Relaxed structures from a DFT study of these cases:
- a regular As-As bond with added 2 H near the interface of Al2O3 on As-terminated In0.5Ga0.5As(001)
- a regular As-As bond near the interface of Al2O3 on As-terminated In0.5Ga0.5As(001)

They can include metastable forms and reference structures, such as a clean host or a free molecule. Learned potentials proposed many of the starting structures, and made any amorphous part.

A periodic cell (Al58As56Ga24H6In24O81, charge +1, net moment 1 μB), relaxed in r2SCAN:
249
Lattice="11.849 0 0 0 11.7451 0 -0.5169 -0.4714 31.2563" pbc="T T T"
As 7.96 2.165 0.208
As 4.07 4.629 0.182
As 7.801 7.203 0.214
As 1.499 1.219 0.388
As 10.637 4.804 0.391
H 5.149 5.679 0.379
As 0.655 6.473 0.47
As 3.502 9.34 0.621
As 10.215 10.423 0.586
In 5.825 8.621 1.534
In 5.73 2.944 1.681
In 11.723 2.859 1.747
Ga 2.815 11.4 1.734
Ga 8.574 0.17 1.765
Ga 2.618 5.702 1.893
Ga 8.953 5.794 1.898
In 11.719 8.594 1.856
As 4.176 1.315 3.08
As 7.331 10.179 3.08
As 10.098 1.419 3.24
As 7.376 4.349 3.196
As 4.19 7.172 3.182
As 1.403 10.117 3.318
As 1.449 4.164 3.373
As 10.095 7.3 3.422
In 5.762 11.619 4.627
Ga 2.872 2.725 4.727
Ga 8.699 2.856 4.696
In 5.726 5.73 4.727
Ga 2.849 8.641 4.693
Ga 8.671 8.78 4.729
In 11.636 11.609 4.732
In 11.7 5.728 4.781
As 7.351 1.337 6.124
As 4.178 10.16 6.134
As 1.449 1.305 6.164
As 4.191 4.209 6.195
As 10.052 4.286 6.195
As 1.473 7.21 6.179
As 7.313 7.26 6.152
As 10.052 10.168 6.212
Ga 8.699 -0.101 7.64
In 11.692 2.801 7.626
Ga 2.802 5.708 7.62
Ga 8.686 5.788 7.629
In 11.685 8.665 7.649
Ga 2.805 11.586 7.639
In 5.786 2.765 7.677
In 5.742 8.707 7.665
As 4.166 1.301 9.122
As 10.083 1.338 9.08
As 1.427 4.28 9.09
As 7.346 4.305 9.104
As 4.148 7.18 9.074
As 10.058 7.217 9.112
As 1.438 10.137 9.109
As 7.352 10.182 9.111
Ga 2.796 2.807 10.547
Ga 8.737 2.828 10.531
In -0.172 -0.127 10.564
In 5.774 -0.133 10.636
In 5.713 5.738 10.594
In 11.636 5.708 10.571
Ga 2.786 8.619 10.555
Ga 8.708 8.715 10.586
As 1.402 1.388 12.002
As 7.385 1.416 12.03
As 1.379 7.175 12.015
As 7.317 7.229 12.019
As 4.193 10.045 12.006
As 4.137 4.242 12.068
As 10.086 4.208 12.062
As 10.096 10.171 12.055
Ga 2.803 -0.159 13.312
Ga 8.667 5.714 13.416
Ga 8.776 -0.013 13.492
Ga 2.683 5.672 13.493
In -0.175 8.658 13.523
In -0.155 2.789 13.616
In 5.806 2.844 13.571
In 5.763 8.636 13.617
As 4.147 1.246 14.793
As 1.439 10.254 14.829
As 4.016 7.109 14.946
As 9.98 7.143 14.879
As 7.427 10.274 14.893
As 1.399 4.25 15.148
As 7.328 4.423 15.064
As 10.138 1.339 15.154
Ga 8.795 8.785 16.322
Ga 2.857 8.856 16.281
In 5.633 -0.205 16.369
Ga 2.787 2.518 16.414
Ga 8.707 2.931 16.469
In 11.534 5.785 16.489
In -0.082 -0.235 16.63
In 5.529 5.717 16.593
As 0.766 7.971 17.507
As 6.593 7.976 17.509
H 8.429 0.322 17.728
As 2.131 0.583 17.795
As 7.324 1.362 17.756
As 4.564 3.502 17.768
As 10.652 9.46 17.939
As 4.676 9.603 17.868
As 9.982 4.507 18.234
H 1.095 7.681 18.959
Al 2.996 3.966 19.429
O 9.596 -0.254 19.734
O 1.393 4.671 19.738
Al -0.175 3.743 19.847
O 6.87 5.899 19.817
Al 6.912 7.848 19.904
O -0.007 1.954 19.964
Al 8.626 5.712 19.958
Al 1.572 1.056 20.088
Al 7.463 1.745 20.179
O 6.93 9.618 20.189
O 4.509 0.368 20.309
O 8.765 7.485 20.399
Al 10.397 1.038 20.488
O 9.134 2.327 20.509
Al 8.321 10.669 20.519
O 3.808 5.174 20.553
Al 5.614 10.83 20.61
Al 4.502 1.987 20.731
O 2.732 2.516 20.668
O 6.104 2.81 20.69
O 7.117 0.173 20.944
Al 5.467 5.752 20.868
Al 2.114 5.856 21.027
O 5.445 7.519 21.079
O 1.151 -0.116 21.295
O 2.619 7.531 21.405
O 11.136 3.87 21.572
O 8.739 4.962 21.588
O 0.368 6.405 21.583
Al 9.843 8.248 21.652
O -0.314 8.903 21.853
O 9.119 9.869 21.882
Al 9.332 3.324 21.993
Al 4.134 8.324 21.996
O 4.723 10.042 22.007
O 10.5 0.717 22.268
Al 6.181 3.336 22.444
O 6.239 5.138 22.398
Al 1.068 7.853 22.397
Al 0.648 10.406 22.376
O 4.417 2.664 22.481
O 1.967 4.768 22.482
O 7.793 2.553 22.63
Al 0.167 5.002 22.606
Al 2.7 3.195 22.673
Al 7.929 5.908 22.901
O 9.293 7.167 22.988
O 1.914 9.393 23.055
Al 9.733 10.843 23.222
Al 11.412 1.831 23.315
O 1.238 2.415 23.278
O 10.095 2.98 23.649
Al 4.784 10.981 23.567
O 5.882 0.749 23.73
O 4.099 7.724 23.704
O 11.413 10.736 23.836
O 8.468 0.021 24.012
Al 7.467 1.476 23.994
O 3.524 0.517 24.102
O 1.237 7.261 24.089
O 7.09 7.065 24.212
O 6.118 3.153 24.298
O 11.42 5.169 24.294
Al 4.626 1.951 24.397
O 8.32 4.861 24.366
O 6.125 10.02 24.375
O 9.053 9.445 24.53
O 3.216 3.308 24.583
Al 8.801 7.724 24.617
Al 2.579 8.545 24.557
Al 5.394 7.188 24.761
Al 9.953 4.27 24.864
O 3.746 9.97 24.851
O -0.035 1.419 25.01
Al 7.709 10.449 24.97
Al 6.684 4.635 25.078
Al 1.529 2.418 25.165
O 5.122 5.483 25.242
Al 0.836 6.011 25.315
Al -0.131 -0.267 25.403
Al 3.01 -0.286 25.66
O 7.891 1.653 25.797
Al 3.614 4.619 25.77
O 2.51 5.921 25.933
O 9.521 7.01 25.997
Al 5.301 9.849 25.983
O 1.339 10.78 26.016
O 4.931 1.984 26.235
O 0.985 3.753 26.173
O 2.449 1.328 26.251
O 5.306 8.09 26.293
O 2.213 8.445 26.318
O 9.865 3.444 26.42
O 10.321 0.035 26.487
Al 9.52 1.658 26.581
O 7.103 10.225 26.612
Al 6.549 2.335 26.731
O 6.825 4.092 26.724
O 0.304 6.676 26.893
O 4.413 11.134 26.862
Al 10.618 7.531 27.224
O 11.145 9.242 27.288
O 3.494 3.865 27.422
Al 1.133 9.539 27.353
Al 3.506 2.052 27.49
Al 2.162 6.979 27.46
Al 1.109 3.685 27.923
Al 5.221 7.618 28.021
Al 10.591 10.815 27.994
Al 9.694 3.708 28.262
Al 6.758 4.838 28.315
O 3.844 6.537 28.256
O 6.612 6.575 28.338
Al 7.645 10.038 28.297
O 9.365 1.939 28.352
O 6.872 2.046 28.408
O 0.392 11.139 28.503
O 1.823 2.143 28.561
O 11.355 4.115 28.642
O 8.33 8.505 28.58
Al 4.739 11.241 28.622
O 8.468 4.898 28.738
O 1.689 5.304 28.676
O 1.774 8.436 28.666
O 9.017 11.137 28.712
O 10.33 6.765 28.822
O 4.713 9.164 28.757
O 4.421 1.355 28.886
Al 3.619 4.891 28.952
O 6.516 11.217 29.021
Al 8.425 6.833 29.086
O 2.959 11.032 29.143
Al 7.982 0.841 29.184
O 5.402 4.115 29.185
Al 1.577 0.482 29.279
Al -0.08 5.741 29.307
Al 3.075 9.27 29.565
Al 5.642 2.376 29.68
H 9.051 9.284 30.658
H 6.415 5.584 31.007
H 10.667 10.837 31.085

A periodic cell (Al58As56Ga24H6In24O81, charge +1, net moment 1 μB), relaxed in r2SCAN:
249
Lattice="11.849 0 0 0 11.7451 0 -0.5169 -0.4714 31.2563" pbc="T T T"
As 7.979 2.179 0.217
As 4.072 4.609 0.172
As 7.801 7.15 0.242
As 10.158 10.321 0.272
As 1.48 1.183 0.39
As 10.665 4.811 0.391
H 5.155 5.653 0.378
As 0.646 6.529 0.508
As 3.53 9.332 0.607
In 5.84 8.628 1.558
Ga 8.759 0.015 1.706
In 5.757 2.888 1.671
In 11.74 2.851 1.744
Ga 2.809 11.37 1.74
In 11.58 8.717 1.797
Ga 2.618 5.712 1.879
Ga 8.974 5.756 1.919
As 4.176 1.291 3.073
As 7.377 10.164 3.075
As 10.117 1.4 3.22
As 7.379 4.319 3.195
As 4.205 7.158 3.177
As 1.394 10.077 3.299
As 1.468 4.16 3.361
As 10.111 7.292 3.414
In 5.786 11.598 4.604
Ga 2.882 2.711 4.72
Ga 8.709 2.824 4.681
In 5.737 5.712 4.723
Ga 2.849 8.625 4.679
Ga 8.675 8.747 4.728
In 11.659 11.597 4.714
In 11.716 5.722 4.766
As 7.36 1.317 6.117
As 4.189 10.147 6.116
As 1.46 1.293 6.161
As 4.199 4.194 6.191
As 10.063 4.271 6.175
As 1.484 7.196 6.177
As 7.319 7.239 6.157
As 10.065 10.154 6.195
In 11.698 2.79 7.614
Ga 2.81 5.694 7.617
Ga 8.697 5.766 7.62
In 11.692 8.656 7.639
Ga 2.819 11.572 7.628
Ga 8.712 11.624 7.628
In 5.796 2.748 7.668
In 5.745 8.694 7.656
As 4.175 1.287 9.118
As 10.091 1.325 9.072
As 1.433 4.264 9.086
As 7.356 4.287 9.1
As 4.155 7.168 9.072
As 10.068 7.202 9.104
As 1.449 10.123 9.101
As 7.36 10.166 9.104
Ga 2.803 2.792 10.542
Ga 8.745 2.811 10.527
In -0.163 -0.141 10.554
In 5.783 -0.149 10.629
In 5.722 5.723 10.585
In 11.644 5.696 10.565
Ga 2.792 8.607 10.552
Ga 8.715 8.699 10.577
As 1.408 1.374 11.999
As 7.39 1.402 12.03
As 1.386 7.162 12.016
As 7.323 7.215 12.015
As 4.199 10.034 12.005
As 10.103 10.159 12.049
As 4.143 4.23 12.064
As 10.092 4.196 12.059
Ga 2.807 -0.17 13.311
Ga 8.672 5.702 13.411
Ga 8.783 -0.028 13.487
Ga 2.69 5.658 13.492
In -0.17 8.647 13.519
In -0.149 2.776 13.612
In 5.809 2.831 13.566
In 5.768 8.621 13.611
As 4.148 1.237 14.796
As 1.443 10.242 14.83
As 4.021 7.096 14.949
As 9.983 7.132 14.877
As 7.433 10.259 14.891
As 7.329 4.412 15.062
As 10.143 1.327 15.154
As 1.404 4.235 15.15
Ga 2.86 8.844 16.282
Ga 8.801 8.773 16.323
In 5.636 -0.222 16.363
Ga 2.788 2.504 16.421
Ga 8.709 2.92 16.462
In 11.537 5.774 16.484
In -0.08 -0.248 16.63
In 5.536 5.706 16.596
As 0.768 7.958 17.509
As 6.594 7.969 17.517
H 8.428 0.313 17.73
As 7.323 1.352 17.75
As 2.129 0.571 17.807
As 4.561 3.492 17.783
As 10.656 9.447 17.943
As 4.675 9.597 17.873
As 9.975 4.506 18.235
H 1.097 7.666 18.96
Al 2.986 3.972 19.431
O 9.589 -0.263 19.739
O 1.383 4.673 19.741
Al -0.184 3.74 19.846
O 6.863 5.899 19.829
Al 6.902 7.849 19.911
O -0.015 1.951 19.971
Al 8.622 5.714 19.958
Al 1.565 1.052 20.096
Al 7.458 1.74 20.168
O 6.919 9.617 20.202
O 4.498 0.372 20.324
O 8.754 7.485 20.419
Al 10.388 1.032 20.489
O 9.127 2.321 20.508
Al 8.311 10.667 20.526
O 3.797 5.179 20.56
Al 5.604 10.834 20.617
Al 4.499 1.998 20.719
O 2.721 2.523 20.679
O 6.107 2.811 20.691
O 7.11 0.175 20.947
Al 5.458 5.754 20.876
Al 2.1 5.864 21.026
O 5.434 7.52 21.089
O 1.142 -0.112 21.314
O 2.604 7.54 21.411
O 11.129 3.868 21.574
O 8.74 4.962 21.589
O 0.352 6.412 21.581
Al 9.831 8.253 21.667
O -0.329 8.907 21.872
O 9.104 9.873 21.896
Al 9.326 3.32 21.99
Al 4.122 8.33 21.999
O 4.719 10.047 22.024
O 10.487 0.711 22.271
Al 6.181 3.333 22.442
O 6.24 5.138 22.406
Al 1.054 7.851 22.409
Al 0.631 10.409 22.391
O 4.415 2.677 22.479
O 1.952 4.775 22.481
O 7.792 2.553 22.638
Al 2.691 3.2 22.65
Al 0.152 5.009 22.603
Al 7.933 5.911 22.896
O 9.285 7.174 23.011
O 1.892 9.391 23.074
Al 9.716 10.849 23.236
Al 11.413 1.826 23.306
O 1.236 2.419 23.27
O 10.089 2.965 23.645
Al 4.774 10.995 23.579
O 5.87 0.763 23.733
O 4.083 7.733 23.706
O 11.398 10.748 23.852
O 8.455 0.022 24.043
Al 7.457 1.481 24.003
O 3.516 0.529 24.108
O 1.233 7.239 24.094
O 7.071 7.054 24.222
O 6.121 3.16 24.3
O 11.398 5.172 24.29
Al 4.616 1.97 24.395
O 8.331 4.871 24.364
O 6.109 10.051 24.416
O 9.037 9.448 24.537
O 3.207 3.325 24.578
Al 8.773 7.729 24.635
Al 2.558 8.542 24.568
Al 5.37 7.182 24.756
Al 9.95 4.248 24.854
O 3.725 9.977 24.864
O -0.033 1.442 25.011
Al 7.701 10.445 25.005
Al 6.682 4.659 25.053
Al 1.527 2.444 25.154
O 5.109 5.48 25.234
Al 0.848 5.967 25.32
Al -0.133 -0.242 25.41
Al 2.997 -0.264 25.663
O 7.875 1.659 25.813
Al 3.608 4.628 25.773
O 2.526 5.948 25.943
Al 5.256 9.837 25.997
O 1.33 10.8 26.029
O 0.987 3.811 26.146
O 9.431 7.088 26.082
O 4.915 2.03 26.239
O 2.438 1.356 26.25
O 5.272 8.077 26.286
O 2.184 8.461 26.326
O 9.861 3.447 26.422
O 10.321 0.053 26.492
Al 9.507 1.666 26.591
Al 6.537 2.378 26.729
O 6.835 4.133 26.704
O 7.104 10.111 26.652
O 0.294 6.672 26.873
O 4.417 11.169 26.856
Al 10.643 7.527 27.22
O 11.122 9.25 27.327
O 3.454 3.892 27.433
Al 1.122 9.566 27.373
Al 3.487 2.085 27.495
Al 2.156 6.994 27.47
Al 1.121 3.734 27.91
Al 5.221 7.63 28.019
Al 10.584 10.845 28.011
Al 9.706 3.718 28.269
Al 6.762 4.886 28.286
O 3.862 6.548 28.267
O 6.693 6.655 28.31
Al 7.566 10.124 28.338
O 9.378 1.956 28.364
O 6.872 2.097 28.403
O 0.39 11.16 28.498
Al 4.711 -0.428 28.619
O 1.799 2.172 28.552
O 11.359 4.154 28.628
O 8.464 4.894 28.747
O 1.682 5.354 28.679
O 1.783 8.458 28.671
O 4.732 9.184 28.733
O 8.97 11.175 28.657
O 10.301 6.798 28.834
O 4.414 1.413 28.888
Al 3.618 4.913 28.974
O 8.299 8.616 28.962
O 6.468 11.291 29.029
O 2.954 11.06 29.131
Al 7.988 0.915 29.204
O 5.407 4.174 29.154
Al 8.441 6.756 29.187
Al 1.563 0.511 29.287
Al -0.088 5.753 29.367
Al 3.094 9.293 29.563
Al 5.651 2.434 29.694
H 8.818 8.982 29.777
H 6.424 5.527 31.023
H 10.743 10.869 31.227

A periodic cell (Al58As56Ga24H6In24O81, charge +1, net moment 1 μB), relaxed in r2SCAN:
249
Lattice="11.849 0 0 0 11.7451 0 -0.5169 -0.4714 31.2563" pbc="T T T"
H 0.338 0.129 0.214
As 7.934 2.13 0.196
As 4.045 4.619 0.178
As 7.803 7.148 0.196
As 10.239 10.471 0.161
As 1.417 1.179 0.371
As 10.664 4.849 0.399
H 5.125 5.668 0.363
As 0.628 6.579 0.468
As 4.087 9.932 0.626
In 5.776 2.942 1.643
Ga 8.815 0.027 1.686
In 6.05 8.578 1.67
In 11.485 8.775 1.721
In 11.748 2.931 1.778
Ga 2.574 5.741 1.833
Ga 8.982 5.808 1.915
Ga 2.802 11.582 1.904
As 4.149 7.252 3.097
As 7.445 10.234 3.146
As 4.233 1.41 3.158
As 10.121 1.452 3.209
As 7.385 4.37 3.178
As 1.386 10.086 3.232
As 1.481 4.227 3.382
As 10.118 7.344 3.415
In 5.806 11.644 4.641
Ga 8.716 2.877 4.679
In 5.744 5.804 4.661
Ga 2.843 8.701 4.673
In 11.684 11.651 4.678
Ga 2.9 2.805 4.763
In 11.72 5.783 4.771
Ga 8.719 8.805 4.766
As 7.381 1.376 6.13
As 7.321 7.293 6.146
As 4.189 10.196 6.12
As 1.471 1.343 6.15
As 4.226 4.305 6.184
As 10.069 4.321 6.172
As 1.495 7.257 6.173
As 10.114 10.219 6.205
Ga 8.738 -0.065 7.634
In 11.704 2.834 7.609
Ga 2.823 5.766 7.626
Ga 8.696 5.811 7.616
Ga 2.823 11.628 7.631
In 5.811 2.824 7.66
In 5.752 8.741 7.658
In 11.716 8.712 7.654
As 4.187 1.351 9.102
As 10.107 1.376 9.081
As 1.443 4.315 9.072
As 7.368 4.34 9.108
As 4.167 7.224 9.084
As 10.074 7.25 9.092
As 1.465 10.179 9.113
As 7.375 10.215 9.094
Ga 2.809 2.843 10.538
Ga 8.755 2.857 10.533
In -0.155 -0.094 10.567
In 5.793 -0.095 10.615
In 11.648 5.739 10.556
In 5.729 5.77 10.596
Ga 2.804 8.659 10.562
Ga 8.724 8.744 10.575
As 1.419 1.422 12
As 7.399 1.443 12.027
As 1.39 7.205 12.007
As 7.336 7.259 12.016
As 4.215 10.086 11.999
As 10.11 10.197 12.05
As 10.103 4.242 12.058
As 4.149 4.271 12.064
Ga 2.817 -0.128 13.309
Ga 8.68 5.74 13.417
Ga 8.787 0.008 13.489
Ga 2.691 5.7 13.488
In -0.166 8.68 13.523
In -0.145 2.817 13.614
In 5.814 2.867 13.568
In 5.778 8.666 13.61
As 4.157 1.27 14.795
As 1.453 10.277 14.821
As 4.028 7.137 14.935
As 9.992 7.165 14.885
As 7.44 10.295 14.896
As 10.147 1.363 15.149
As 1.408 4.276 15.146
As 7.335 4.445 15.061
Ga 8.806 8.806 16.329
Ga 2.866 8.875 16.279
In 5.641 -0.187 16.369
Ga 2.794 2.543 16.412
Ga 8.712 2.949 16.467
In 11.539 5.799 16.497
In -0.074 -0.217 16.62
In 5.529 5.735 16.586
As 0.778 7.988 17.506
As 6.601 7.985 17.513
H 8.433 0.339 17.725
As 2.134 0.604 17.791
As 7.327 1.378 17.752
As 4.564 3.525 17.767
As 10.667 9.48 17.942
As 4.69 9.617 17.869
As 9.982 4.506 18.234
H 1.116 7.709 18.957
Al 2.985 3.95 19.433
O 9.569 -0.277 19.74
O 1.379 4.651 19.744
Al -0.188 3.719 19.85
O 6.854 5.882 19.819
Al 6.895 7.827 19.911
O -0.024 1.929 19.968
Al 8.612 5.693 19.96
Al 1.56 1.037 20.091
Al 7.445 1.728 20.18
O 6.909 9.592 20.207
O 4.475 0.345 20.314
O 8.753 7.464 20.4
Al 10.379 1.012 20.491
O 9.12 2.304 20.511
Al 8.296 10.648 20.53
O 3.791 5.153 20.565
Al 5.581 10.802 20.597
Al 4.482 1.96 20.748
O 2.719 2.501 20.672
O 6.081 2.787 20.695
O 7.086 0.154 20.932
Al 5.45 5.729 20.873
Al 2.094 5.834 21.036
O 5.424 7.495 21.085
O 1.14 -0.141 21.295
O 2.595 7.51 21.412
O 11.118 3.85 21.572
O 8.719 4.936 21.587
O 0.348 6.382 21.598
Al 9.826 8.224 21.656
O -0.332 8.882 21.858
O 9.1 9.843 21.887
Al 9.318 3.3 21.995
Al 4.11 8.298 22.003
O 4.691 10.017 22
O 10.486 0.684 22.269
Al 6.165 3.31 22.449
O 6.223 5.111 22.402
Al 1.047 7.832 22.41
Al 0.632 10.385 22.382
O 4.399 2.636 22.492
O 1.95 4.748 22.492
O 7.776 2.524 22.629
Al 0.149 4.973 22.614
Al 2.681 3.174 22.681
Al 7.914 5.878 22.905
O 9.273 7.14 22.989
O 1.893 9.369 23.067
Al 9.719 10.81 23.229
Al 11.397 1.798 23.318
O 1.218 2.393 23.277
O 10.082 2.951 23.648
Al 4.758 10.951 23.562
O 5.863 0.717 23.733
O 4.071 7.695 23.71
O 11.395 10.706 23.845
O 8.443 -0.017 24.003
Al 7.452 1.443 23.99
O 3.502 0.485 24.105
O 1.208 7.25 24.109
O 7.072 7.028 24.221
O 6.102 3.123 24.303
O 11.403 5.139 24.302
Al 4.606 1.92 24.395
O 8.304 4.827 24.366
O 6.094 9.976 24.357
O 9.029 9.412 24.538
O 3.195 3.278 24.588
Al 8.786 7.69 24.623
Al 2.551 8.521 24.58
Al 5.373 7.158 24.758
Al 9.936 4.235 24.871
O 3.722 9.939 24.856
O -0.043 1.381 25.006
Al 7.675 10.413 24.956
Al 6.665 4.611 25.077
Al 1.509 2.386 25.169
O 5.099 5.453 25.241
Al 0.805 5.994 25.325
Al -0.146 -0.302 25.417
Al 2.988 -0.317 25.665
O 7.882 1.62 25.789
Al 3.59 4.593 25.769
O 2.481 5.89 25.937
O 9.522 6.967 25.988
Al 5.276 9.818 25.976
O 1.324 10.739 26.023
O 4.91 1.946 26.231
O 0.962 3.714 26.183
O 2.428 1.295 26.259
O 5.282 8.057 26.29
O 9.848 3.405 26.425
O 2.2 8.415 26.359
O 10.326 0.007 26.511
Al 9.501 1.614 26.601
O 7.053 10.204 26.593
Al 6.532 2.301 26.709
O 6.806 4.058 26.721
O 0.283 6.652 26.91
O 4.385 11.095 26.868
Al 10.59 7.507 27.235
O 11.132 9.21 27.312
O 3.483 3.836 27.418
Al 1.111 9.516 27.383
Al 3.494 2.026 27.486
Al 2.132 6.932 27.477
Al 1.079 3.655 27.929
Al 5.196 7.57 28.01
Al 10.568 10.773 28.038
Al 9.673 3.678 28.262
Al 6.736 4.793 28.317
O 3.817 6.497 28.263
O 6.58 6.528 28.34
Al 7.609 9.997 28.271
O 9.342 1.917 28.369
O 6.843 1.988 28.379
O 8.303 8.454 28.488
O 0.387 11.109 28.505
O 1.81 2.122 28.568
O 8.95 11.128 28.627
Al 4.719 11.221 28.623
O 11.331 4.083 28.654
O 8.444 4.865 28.738
O 1.665 5.269 28.68
O 1.752 8.398 28.72
O 10.298 6.725 28.823
O 4.682 9.1 28.762
O 4.395 1.324 28.891
Al 3.601 4.848 28.954
O 6.477 11.16 29.026
Al 8.401 6.805 29.055
O 2.934 10.993 29.139
Al 7.949 0.801 29.176
O 5.383 4.068 29.186
Al 1.567 0.461 29.266
Al -0.112 5.709 29.326
Al 3.064 9.236 29.552
Al 5.644 2.331 29.672
H 6.374 5.534 31.058
H 8.584 9.044 31.102
